Simulation summary

Crystal	Space group	Case	Functional	Remark	Result
La2AsSe	P4/mmm, no. 123	(110) surface plane, 12.1-Å-thick slab	HISS	doubtful	workfunction 2.6 eV
Hf5ZrCo2	Cm	-	SevenNet-l3i5 (machine-learned potential)	-	atomic volume 19 A^3/atom